Computed values

* manganese gallium silicide Mn5Ga2Si [I4/mmm]: r2SCAN V/N 12.8 Å^3/atom